compound; symmetry; theory; remark; ΔE_mix vs. P-43m LiAg3TiSe4 and P-43m LiAg3TiS4 [meV atom⁻¹]
LiAg3TiSe3S; R3m, No. 160; SevenNet-0+D3(BJ) (machine-learned potential); doubtful: the cell and its end members may not have kept one structure; -8.709